* ordered Ba$_{1.5}$Sr$_{0.5}$GeO$_3$ in P$\bar{3}$m1, no. 164, +2% biaxial strain in the (10-10) plane: DFT (r2SCAN) directional harmonic mean hole mass ⟨1/m$_h$*⟩⁻¹ 1.005 mₑ, elastic strain energy 4.807 meV/atom, mean in-plane stress (negative in compression) 2.111 GPa
* In$_2$Al$_4$As$_3$P$_3$ in P3m1, no. 156, +1.5% biaxial strain in the (0001) plane: optPBE-vdW directional harmonic mean hole mass ⟨1/m$_h$*⟩⁻¹ 0.249 mₑ
* BeCN$_2$ in I$\bar{4}$2d, no. 122, +1.5% biaxial strain in the (001) plane, other dimensions held: DFT (r2SCAN) directional harmonic mean hole mass ⟨1/m$_h$*⟩⁻¹ 1.798 mₑ, elastic strain energy 1.810 meV/atom, mean in-plane stress (negative in compression) 2.551 GPa
* ordered In$_{0.75}$Ga$_{0.25}$P in Amm2, no. 38, +2.25% biaxial strain in the (001) plane, other dimensions held: DFT (r2SCAN) directional harmonic mean hole mass ⟨1/m$_h$*⟩⁻¹ 0.170 mₑ, elastic strain energy 11.51 meV/atom, mean in-plane stress (negative in compression) 3.263 GPa
* CaPb$_2$Te$_3$ in C2/m, no. 12: DFT (r2SCAN) (remark: doubtful) directional harmonic mean hole mass ⟨1/m$_h$*⟩⁻¹ 0.206 mₑ
* As$_7$PS$_{12}$ in Pm, no. 6, on the lattice of Sb7PS12: r2SCAN+D3(BJ) directional harmonic mean hole mass ⟨1/m$_h$*⟩⁻¹ 1.317 mₑ
* Ba$_2$LaNbO$_6$ in C2/m, no. 12: MGGAC (remark: doubtful) directional harmonic mean hole mass ⟨1/m$_h$*⟩⁻¹ 3.113 mₑ
* InSiO3 in P-31m, -1% uniaxial strain along [1-100]: mBJ directional harmonic mean hole mass ⟨1/m$_h$*⟩⁻¹ 1.274 mₑ
* C$_2$H$_{18}$CdN$_2$O$_{12}$S$_2$ in P$\bar{1}$, no. 2, at 0.5 GPa: HSE06+D3(BJ) (remark: doubtful) directional harmonic mean hole mass ⟨1/m$_h$*⟩⁻¹ 3.489 mₑ
* ordered Mg$_{0.25}$Cd$_{0.25}$Zn$_{0.5}$S in I$\bar{4}$2m, no. 121: DFT-PBEsol directional harmonic mean hole mass ⟨1/m$_h$*⟩⁻¹ 0.427 mₑ, modulus of rigidity (Hill average) 24.12 GPa, Young's modulus E in the Hill approximation 64.76 GPa, elastic constant C$_{11}$ 85.11 GPa, elastic constant C$_{12}$ 58.68 GPa
* CaPdO$_3$ in P6$_3$/mmc, no. 194, at 4 GPa: DFT (r2SCAN) directional harmonic mean hole mass ⟨1/m$_h$*⟩⁻¹ 1.989 mₑ
* NaBe$_4$P$_3$ in R$\bar{3}$m, no. 166: DFT (r2SCAN) directional harmonic mean hole mass ⟨1/m$_h$*⟩⁻¹ 0.437 mₑ
* ordered Mg$_{0.5}$Cd$_{0.25}$Zn$_{0.25}$Te in Pm, no. 6: AK13 directional harmonic mean hole mass ⟨1/m$_h$*⟩⁻¹ 0.468 mₑ
* barium metasilicate in P2$_1$2$_1$2$_1$, no. 19, -3.6% biaxial strain in the (100) plane: DFT-PBEsol directional harmonic mean hole mass ⟨1/m$_h$*⟩⁻¹ 9.143 mₑ, elastic strain energy 15.39 meV/atom, mean in-plane stress (negative in compression) -4.314 GPa
* RbPbRhF$_6$ in F$\bar{4}$3m, no. 216, at 2 GPa: hybrid DFT (HSE06) (remark: doubtful) directional harmonic mean hole mass ⟨1/m$_h$*⟩⁻¹ 5.591 mₑ
* CuNCO in Cm, no. 8, +1.2% uniaxial strain along [010]: DFT (r2SCAN) (remark: doubtful) directional harmonic mean hole mass ⟨1/m$_h$*⟩⁻¹ 3.527 mₑ